DFT results

compound; theory; minimum Au-Au internuclear distance [Å]
the Σ19 (532)[-111] symmetric tilt grain boundary in fcc Au; r2SCAN meta-GGA; 2.72